| Crystal | Symmetry | Case | Theory | Remark | Result | experiment |
|---|---|---|---|---|---|---|
| MoReP | Pnma, #62 | - | r²SCAN | - | ρ 12.38 g/cm3; ΔE vs. competing phases 197 meV atom⁻¹; cohesive energy per atom 5.74 eV per atom; DOS at the Fermi level 0.70 per eV per atom | - |
| Cs2PdAs2 | Cmcm | - | r2SCAN+rVV10 | - | ρ 5.23 g/cm3; ΔE vs. competing phases -74 meV atom⁻¹; cohesive energy per atom 3.08 eV per atom | - |
| Tm3Cu4Si4 | Immm, #71 | - | r²SCAN | - | volume per atom 16.1 Å^3/atom | - |
| 1T-zirconium disulphide | P-3m1, #164 | - | r2SCAN+rVV10 | - | ρ 3.76 g/cm3; cohesive energy per atom 5.84 eV per atom | density 3.82 g/cm³ (hexagonal, 298 K), cohesive energy 5.98 eV per atom (heats of formation) |
| MgO: MgO with 2 B and 1 C added, and 1 Mg removed, in charge state −2, structure 0e812d | - | - | Our DFT code (PBEsol) | - | relative energy (starting structure = 0) -2.06 eV | - |
| Th(HPO3)2 | P-3m1, #164 | - | r2SCAN+rVV10 | - | hole polaron level depth (ε_pol − E_VBM) 1.99 eV; energy gain upon hole self-trapping 0.67 eV | - |
| GaSb, doped with 10^20.15 cm⁻³ Zn, grown at 700 °C with anion share 0.75 | - | - | HSE (33% exact exchange) defect energies in mass action | - | log10 hole carrier concentration (cm-3) 20.15; thermodynamic supersaturation -0.264 eV | - |
| GaN: GaN with 1 O and 3 H added, and 1 Ga and 1 N removed, in charge state +1, structure 9ed59a | - | - | Our DFT code (PBEsol) | - | relative energy (starting structure = 0) -3.16 eV | - |
| Ca2Ir2Si(110) slab | C2/c, #15 | - | r²SCAN | - | work function Φ 2.75 eV | - |
| Ra2Pd2AgTl | Cm | - | r²SCAN | - | ΔHf -0.40 eV per atom | - |
| RbSnTeCl | Pmn2_1, #31 | - | HSE | - | volume per atom 36.0 Å^3/atom | - |
| thulium nickel borocarbide | I4/mmm, #139 | - | r²SCAN | - | ΔHf -0.58 eV per atom | - |
| CdCl2-type anhydrous magnesium chloride | - | - | r2SCAN+rVV10 | - | ρ 2.18 g/cm3; ΔE vs. competing phases 16 meV atom⁻¹; cohesive energy per atom 3.69 eV per atom | density 2.33 g/cm³ (298 K), cohesive energy 1032.4 kJ/mol, or 3.5666 eV per atom (enthalpy of atomisation at 298 K) |
| BaIn2O4 | P21/m | - | r²SCAN | - | high-frequency dielectric constant ε∞ (r2SCAN) 3.75 | - |
| Ca3YNi6 | P2/m, #10 | - | r²SCAN | - | net spin moment 0.00 μB per atom | - |
| LiTh4Sb2Te3 | P-3m1, #164 | - | r2SCAN+rVV10 | - | ρ 8.36 g/cm3; ΔE vs. competing phases 29 meV atom⁻¹; cohesive energy per atom 5.20 eV per atom; DOS at the Fermi level 0.62 per eV per atom | - |
| LiSrBr3 | Pnma, #62 | - | r2SCAN+rVV10 | - | calculated band-gap energy 5.42 eV | - |
| BaPoO3 | Pna21 | - | r²SCAN | - | volume per atom 17.6 Å^3/atom | - |
| Pb3(AsO4)Br3 | R3m, #160 | - | HSE06+D3 | - | net spin moment 0.00 μB per atom | - |
| Al2O3: the α-Al2O3(0001) surface with 1 F, 1 O and 1 H added, structure a837eb | - | - | r²SCAN | - | relative energy (starting structure = 0) -1.51 eV | - |
| SnMo6S8 | R-3 | - | r²SCAN | - | net spin moment 0.00 μB per atom | - |
| PrHoAl4 | P6/mmm | - | BEEF-vdW | - | volume per atom 21.9 Å^3/atom | - |
| 3R-tantalum carbosulfide | - | - | r2SCAN+rVV10 | - | net spin moment 0.00 μB per atom | - |
| boron-decorated Σ5(310) boundary of palladium | - | - | GGA-PBE | - | γGB 0.733 J/m²; GB embrittlement potency -0.296 eV per solute; ΔE_seg of the most weakly bound solute -0.235 eV; GB expansion δz 0.594 Å | - |
| LaPdPtP2 | I-4m2 | - | r²SCAN | - | net spin moment 0.00 μB per atom | - |
| thorium oxide selenide(100) slab | P4/nmm, #129 | - | PET-MAD, on structures that it relaxed and DFT didn't | on (100), with the saddle 0.92 eV below the gas | dissociative adsorption barrier of gas-phase H2O (MLIP, on MLIP-relaxed structures) 0.00 eV | - |
| KZnP | P63/mmc | gap: HSE06, wavelength: 589, thickness: 500 | an independent-particle absorption spectrum (r2SCAN, shifted to HSE06's gap) | - | calculated optical absorption edge minus bandgap 0.05 eV; refractive index n (λ = 589 nm) 2.97; Δn(589 nm) 0.954 | - |
| HfO2: monoclinic HfO2 with 1 Ag, 1 F and 1 H added, in charge state +2, structure 72155e | - | - | r²SCAN | - | relative energy (starting structure = 0) -0.28 eV | - |
| SiC: 4H-SiC with 1 B, 2 C and 1 N added, and 1 Si removed, in charge state +1, structure dee9c6 | - | - | Our DFT code (PBEsol) | - | relative energy (starting structure = 0) -0.12 eV | - |
| CH3\|Si4\|H at −2.6% strain with 5×10¹² electrons per cm² | - | - | VASP (PBE, rigid bands) | - | bandgap Stark shift -12 meV | - |
| Ca2YMg4Ge4(011) slab | Immm, #71 | - | r²SCAN | - | surface energy γ 0.66 J/m² | - |
| Zr2CuSbP2 | R3m, #160 | - | r²SCAN | - | ΔHf -0.93 eV per atom | - |